[RPBE] single Mg adatom at an A step (with a square microfacet) of Hf(0001) (remark: the same calculation in r2SCAN+rVV10 missed its lab check on barriers; the slab's magnetism may be an artefact): upper-terrace diffusion barrier (hopping) = 0.086 eV, diffusion barrier for hopping along the lower step edge = 0.252 eV, step-edge crossing barrier for a downward hop, referenced to the adatom at the upper edge = 0.582 eV, Schwoebel barrier for hopping over the step edge (descent saddle less terrace saddle) = 0.633 eV, interlayer diffusion barrier by the exchange (push-out) mechanism, from the upper step edge = 1.082 eV, Ehrlich-Schwoebel (ES) barrier, exchange mechanism, as descent saddle minus terrace saddle = 1.134 eV
[r2SCAN+rVV10] a single Cr adatom at an A step (with a square microfacet) of Cu(111) (remark: this method missed its lab check on barriers): upper-terrace diffusion barrier (hopping) = 0.039 eV, diffusion barrier for hopping along the lower step edge = 0.195 eV, step-edge crossing barrier for a downward hop, referenced to the adatom at the upper edge = 0.592 eV, Schwoebel barrier for hopping over the step edge (descent saddle less terrace saddle) = 0.598 eV, interlayer diffusion barrier by the exchange (push-out) mechanism, from the upper step edge = 0.541 eV, Ehrlich-Schwoebel (ES) barrier, exchange mechanism, as descent saddle minus terrace saddle = 0.547 eV
[RPBE] single Ti adatom at a close-packed step of W(110) (remark: the same calculation in r2SCAN+rVV10 missed its lab check on barriers): upper-terrace diffusion barrier (hopping) = 0.491 eV, diffusion barrier for hopping along the lower step edge = 0.558 eV, step-edge crossing barrier for a downward hop, referenced to the adatom at the upper edge = 1.436 eV, Schwoebel barrier for hopping over the step edge (descent saddle less terrace saddle) = 1.315 eV, interlayer diffusion barrier by the exchange (push-out) mechanism, from the upper step edge = 1.583 eV, Ehrlich-Schwoebel (ES) barrier, exchange mechanism, as descent saddle minus terrace saddle = 1.462 eV
[RPBE] Fe/Pt(111) (single adatom, B step, triangular microfacet) (remark: the same calculation in r2SCAN+rVV10 missed its lab check on barriers): upper-terrace diffusion barrier (hopping) = 0.223 eV, diffusion barrier for hopping along the lower step edge = 0.312 eV, step-edge crossing barrier for a downward hop, referenced to the adatom at the upper edge = 0.495 eV, Schwoebel barrier for hopping over the step edge (descent saddle less terrace saddle) = 0.345 eV, interlayer diffusion barrier by the exchange (push-out) mechanism, from the upper step edge = 0.397 eV, Ehrlich-Schwoebel (ES) barrier, exchange mechanism, as descent saddle minus terrace saddle = 0.247 eV
[RPBE] single Hf adatom at an A step (with a square microfacet) of Ru(0001) (remark: the same calculation in r2SCAN+rVV10 missed its lab check on barriers): upper-terrace diffusion barrier (hopping) = 0.307 eV, diffusion barrier for hopping along the lower step edge = 0.595 eV, step-edge crossing barrier for a downward hop, referenced to the adatom at the upper edge = 0.752 eV, Schwoebel barrier for hopping over the step edge (descent saddle less terrace saddle) = 0.823 eV, interlayer diffusion barrier by the exchange (push-out) mechanism, from the upper step edge = 0.385 eV, Ehrlich-Schwoebel (ES) barrier, exchange mechanism, as descent saddle minus terrace saddle = 0.456 eV
[PBEsol] single Cr adatom at a close-packed step of Al(100) (remark: the same calculation in r2SCAN+rVV10 missed its lab check on barriers): upper-terrace diffusion barrier (hopping) = 0.718 eV, diffusion barrier for hopping along the lower step edge = 0.373 eV, step-edge crossing barrier for a downward hop, referenced to the adatom at the upper edge = 1.052 eV, Schwoebel barrier for hopping over the step edge (descent saddle less terrace saddle) = 0.292 eV, interlayer diffusion barrier by the exchange (push-out) mechanism, from the upper step edge = 0.205 eV, Ehrlich-Schwoebel (ES) barrier, exchange mechanism, as descent saddle minus terrace saddle = -0.555 eV
[r2SCAN+rVV10] single Hf adatom at an A step (with a square microfacet) of Co(0001) (remark: this method missed its lab check on barriers): upper-terrace diffusion barrier (hopping) = 0.139 eV, diffusion barrier for hopping along the lower step edge = 0.107 eV, step-edge crossing barrier for a downward hop, referenced to the adatom at the upper edge = 0.971 eV, Schwoebel barrier for hopping over the step edge (descent saddle less terrace saddle) = 1.333 eV, interlayer diffusion barrier by the exchange (push-out) mechanism, from the upper step edge = 0.225 eV, Ehrlich-Schwoebel (ES) barrier, exchange mechanism, as descent saddle minus terrace saddle = 0.587 eV
[PBEsol] a single Mn adatom at a close-packed step of Au(100) (remark: the same calculation in r2SCAN+rVV10 missed its lab check on barriers): upper-terrace diffusion barrier (hopping) = 0.881 eV, diffusion barrier for hopping along the lower step edge = 0.577 eV, step-edge crossing barrier for a downward hop, referenced to the adatom at the upper edge = 1.076 eV, Schwoebel barrier for hopping over the step edge (descent saddle less terrace saddle) = 0.251 eV, interlayer diffusion barrier by the exchange (push-out) mechanism, from the upper step edge = 0.313 eV, Ehrlich-Schwoebel (ES) barrier, exchange mechanism, as descent saddle minus terrace saddle = -0.512 eV
[r2SCAN+rVV10] single In adatom at a close-packed step of Ni(100) (remark: this method missed its lab check on barriers): upper-terrace diffusion barrier (hopping) = 0.332 eV, diffusion barrier for hopping along the lower step edge = 0.270 eV, step-edge crossing barrier for a downward hop, referenced to the adatom at the upper edge = 0.602 eV, Schwoebel barrier for hopping over the step edge (descent saddle less terrace saddle) = 0.452 eV, interlayer diffusion barrier by the exchange (push-out) mechanism, from the upper step edge = 0.978 eV, Ehrlich-Schwoebel (ES) barrier, exchange mechanism, as descent saddle minus terrace saddle = 0.827 eV
[r2SCAN+rVV10] single Ni adatom at a close-packed step of Nb(110) (remark: this method missed its lab check on barriers; the slab's magnetism may be an artefact): upper-terrace diffusion barrier (hopping) = 0.406 eV, step-edge crossing barrier for a downward hop, referenced to the adatom at the upper edge = 1.057 eV, Schwoebel barrier for hopping over the step edge (descent saddle less terrace saddle) = 0.786 eV, interlayer diffusion barrier by the exchange (push-out) mechanism, from the upper step edge = 0.408 eV, Ehrlich-Schwoebel (ES) barrier, exchange mechanism, as descent saddle minus terrace saddle = 0.137 eV
[RPBE] Pt/Pd(111) (single adatom, B step, triangular microfacet) (remark: the same calculation in r2SCAN+rVV10 missed its lab check on barriers; the adatom is metastable, as it's lower once it enters or rearranges the surface; the slab's magnetism may be an artefact): upper-terrace diffusion barrier (hopping) = 0.146 eV, diffusion barrier for hopping along the lower step edge = 0.563 eV, step-edge crossing barrier for a downward hop, referenced to the adatom at the upper edge = 0.606 eV, Schwoebel barrier for hopping over the step edge (descent saddle less terrace saddle) = 0.409 eV, interlayer diffusion barrier by the exchange (push-out) mechanism, from the upper step edge = 0.197 eV, Ehrlich-Schwoebel (ES) barrier, exchange mechanism, as descent saddle minus terrace saddle = 0.000 eV
[PBEsol] Bi/Rh(111) (single adatom, B step, triangular microfacet) (remark: the same calculation in r2SCAN+rVV10 missed its lab check on barriers): upper-terrace diffusion barrier (hopping) = 0.184 eV, diffusion barrier for hopping along the lower step edge = 0.582 eV, step-edge crossing barrier for a downward hop, referenced to the adatom at the upper edge = 0.682 eV, Schwoebel barrier for hopping over the step edge (descent saddle less terrace saddle) = 0.599 eV, interlayer diffusion barrier by the exchange (push-out) mechanism, from the upper step edge = 0.665 eV, Ehrlich-Schwoebel (ES) barrier, exchange mechanism, as descent saddle minus terrace saddle = 0.582 eV
[r2SCAN+rVV10] a single Mg adatom at a B step (with a triangular microfacet) of Ir(111) (remark: this method missed its lab check on barriers; the program warned about an electronic state): upper-terrace diffusion barrier (hopping) = 0.140 eV, diffusion barrier for hopping along the lower step edge = 0.273 eV, step-edge crossing barrier for a downward hop, referenced to the adatom at the upper edge = 0.417 eV, Schwoebel barrier for hopping over the step edge (descent saddle less terrace saddle) = 0.352 eV